Computed values

According to RPBE//rev-vdW-DF2, cyclo[C(C(CH3)2)CH(O)CHC(CH2)CHCH] adsorbed on Ru(0001) (remark: the same calculation in rev-vdW-DF2 missed its lab check) has an E_form (ref. CH₄(g), H₂O(g), H₂(g)) of 11.81 eV.

According to HSE06 (relaxed in HSE06), one F atom replacing one O atom in a-Ga₂O₃ (in place of an O atom that had three Ga neighbors at 1.81, 1.87 and 1.92 Å, Fermi level at the bottom of the conduction band, with 1/2 F₂ and 1/2 O₂ as references) (remark: a learned potential made the glass; not checked against measurements; one site in one model; includes a lasting rearrangement of the glass) has an energy required to form the defect in charge state -1 of 0.28 eV.

According to rev-vdW-DF2, CH₂CHCHC on Mo(110) (remark: this method missed its lab check) has an E_form using CH₄ gas and H₂ gas as references of 2.52 eV.

According to r2SCAN, interstitial O near the interface of HfO2/SiO2 on Si(001) (3.5 Å into the Si from interface 1, the upper (001) face of Si against SiO2, bonded to 2 Si at charge 0, Fermi level at the VBM of Si, against O2 molecules) (remark: one site in one model; not converged with the cell's size; not checked against measurements) has a formation energy of the 0 charge state of -3.17 eV.

According to DD-PBE0, oxygen interstitial defect in a-In-Zn-O, In/Zn = 5/1 (at a site where it rests at charge 0 as a peroxide ion, with O bonded to In at 2.19 Å, In at 2.20 Å, In at 2.64 Å, and O bonded to In at 2.13 Å, In at 2.29 Å, Fermi level at the conduction band minimum, against ½O2) (remark: a learned potential made the glass; not checked against measurements, and a related check on crystals missed; one site in one model; includes a lasting rearrangement of the glass) has an energy required to form the defect in charge state 0 of 0.71 eV.

At the r2SCAN level, the O-site Cl dopant in amorphous InGaZnO (In/Ga/Zn = 1/3/2) (n-type limit (E_F at the CBM), chemical potentials set by ½Cl₂ and ½O₂, original first shell of the O site: Ga at 1.85 Å, In at 2.09 and 2.09 Å) (remark: a learned potential made the glass; not checked against measurements; one site in one model; in a larger cell the conduction band may take its electrons) shows an energy required to form the defect in charge state -1 of 3.28 eV.

At the HISS level, oxygen interstitial defect in a-In-Zn-O, In/Zn = 2/1 (site hosting a peroxo group at defect charge 0, each O bound to two In (2.17, 2.18 Å for one and 2.14, 2.26 Å for the other), Fermi level at the bottom of the conduction band, with respect to 1/2 O₂) (remark: a learned potential made the glass; not checked against measurements, and a related check on crystals missed; a single hole may be bound too weakly; one site in one model) shows an energy required to form the defect in charge state -1 of 0.07 eV.

According to DD-PBE0, a single N₂ molecule in an interstitial position in amorphous 1:5 Ga-Zn oxide (E_F = E_C, N₂ gas reference, site bordering a void, molecular N₂ for q = 0, one N without metal bonds, the other with N–Zn bond length 2.45 Å) (remark: a learned potential made the glass; not checked against measurements; without dispersion; one site in one model) has an energy required to form the defect in charge state 0 of 0.54 eV.

According to HSE06 (relaxed in HSE06), the O-site N dopant in amorphous InGaZnO (In/Ga/Zn = 3/2/1) (O site originally coordinated by Ga (2.00 Å) and three In (2.15, 2.17, 2.23 Å), E_F at the CBM, referenced to ½N₂ and ½O₂) (remark: a learned potential made the glass; not checked against measurements, and a related check on crystals missed; one site in one model) has an energy required to form the defect in charge state +1 of 5.82 eV and an energy required to form the defect in charge state 0 of 5.07 eV.

At the RPBE//rev-vdW-DF2 level, c-[CCCHCHCHCH] adsorbed on Mo₃Si(110) with Si termination (remark: the same calculation in rev-vdW-DF2 missed its lab check) shows an E_form using CH₄ gas and H₂ gas as references of 8.15 eV.

According to RPBE//rev-vdW-DF2, Ir(acac)(CO) adsorbed on Si-terminated IrSi(011) (axes b < a < c) (acac: acetylacetonate) (remark: the same calculation in rev-vdW-DF2 missed its lab check) has a formation energy (reference phases: Ir(s), CH₄(g), H₂O(g), H₂(g)) of 7.32 eV.

According to RPBE//rev-vdW-DF2, acac adsorbed on Al-terminated θ-CuAl2(001) precovered with 10.9 O per nm² (1.83 nm² cell, acac: acetylacetonate) (remark: the same calculation in rev-vdW-DF2 missed its lab check on clean surfaces; the surface itself rearranges; the layer rearranges into a higher form than its reference, and a lower one may exist; an adsorbed state may be short-lived; the layer has a lower arrangement that the search missed) has an E_form (ref. CH₄(g), H₂O(g), H₂(g)) of 4.84 eV.

At the HSE06 (relaxed in HSE06) level, interstitial N₂ in a-In₂O₃ (relative to N₂ gas with E_F at the conduction band minimum, for a void-adjacent site whose q = 0 configuration is molecular N₂ with neither N metal-bound) (remark: a learned potential made the glass; not checked against measurements; without dispersion; one site in one model) shows an energy required to form the defect in charge state 0 of 1.54 eV.

According to r2SCAN, interstitial O in amorphous Ga-Zn oxide (Ga:Zn = 1:1) (at a site where it rests at charge 0 as a peroxide ion, with O bonded to Zn at 1.99 Å, Ga at 2.01 Å, and O bonded to Ga at 1.89 Å, Fermi level at the conduction band minimum, against ½O2) (remark: a learned potential made the glass; not checked against measurements, and a related check on crystals missed; one site in one model; includes a lasting rearrangement of the glass) has an energy required to form the defect in charge state -2 of -1.46 eV.

According to RPBE//rev-vdW-DF2, CH₂CHCH(ads) on IrAl(110) with Al/Ir termination (remark: the same calculation in rev-vdW-DF2 missed its lab check) has an E_form using CH₄ gas and H₂ gas as references of 3.81 eV.

At the RPBE//rev-vdW-DF2 level, CCHO on Ir(211) (remark: the same calculation in rev-vdW-DF2 missed its lab check) shows an E_form (ref. CH₄(g), H₂O(g), H₂(g)) of 3.15 eV.